Simulation summary

Sn3As2Te2S4 (R-3m) | r2SCAN+rVV10 | elongation of the equilibrium shape 1 | flatness of the equilibrium shape 1.72 | share of the equilibrium shape on its main form of face 65 % | mean surface energy of the equilibrium shape 0.23 J/m² | formation energy of a 5 nm particle -0.200 eV per atom
Ce-Zn compound CeZn5 (P6/mmm) | r2SCAN+rVV10 | elongation of the equilibrium shape 1.16 | flatness of the equilibrium shape 1 | share of the equilibrium shape on its main form of face 38 % | mean surface energy of the equilibrium shape 1.37 J/m² | formation energy of a 5 nm particle -0.120 eV per atom | sphericity of the equilibrium shape 0.96
Mg-Rh compound Mg5Rh3 (I4/mmm) | r2SCAN+rVV10 (remark: with most of the surface rearranged) | elongation of the equilibrium shape 1 | flatness of the equilibrium shape 1.08 | share of the equilibrium shape on its main form of face 25 % | mean surface energy of the equilibrium shape 1.422 J/m² | formation energy of a 5 nm particle -0.214 eV per atom | sphericity of the equilibrium shape 0.96
famatinite Cu3SbS4 (I-42m) | r2SCAN+rVV10 | elongation of the equilibrium shape 1 | flatness of the equilibrium shape 1.04 | share of the equilibrium shape on its main form of face 49 % | mean surface energy of the equilibrium shape 0.488 J/m² | formation energy of a 5 nm particle -0.234 eV per atom | sphericity of the equilibrium shape 0.93
Sr2Cu6P5 (strontium copper phosphide) (I4/mmm) | r2SCAN | elongation of the equilibrium shape 1 | flatness of the equilibrium shape 1.49 | share of the equilibrium shape on its main form of face 82 % | mean surface energy of the equilibrium shape 0.62 J/m² | formation energy of a 5 nm particle -0.445 eV per atom | sphericity of the equilibrium shape 0.87
MgTiN2 (magnesium titanium nitride) (R-3m) | r2SCAN | elongation of the equilibrium shape 1.01 | flatness of the equilibrium shape 1 | share of the equilibrium shape on its main form of face 100 % | mean surface energy of the equilibrium shape 1.205 J/m² | formation energy of a 5 nm particle -1.455 eV per atom | sphericity of the equilibrium shape 0.81
Ba2V2O7 (P-1) | r2SCAN | elongation of the equilibrium shape 1.013 | flatness of the equilibrium shape 1.14 | share of the equilibrium shape on its main form of face 32 % | mean surface energy of the equilibrium shape 0.44 J/m² | formation energy of a 5 nm particle -2.984 eV per atom | sphericity of the equilibrium shape 0.83
HfTiN (hafnium titanium nitride) (Cmmm) | r2SCAN | elongation of the equilibrium shape 1.03 | flatness of the equilibrium shape 1.046 | share of the equilibrium shape on its main form of face 26 % | mean surface energy of the equilibrium shape 2.30 J/m² | formation energy of a 5 nm particle -1.141 eV per atom | sphericity of the equilibrium shape 0.94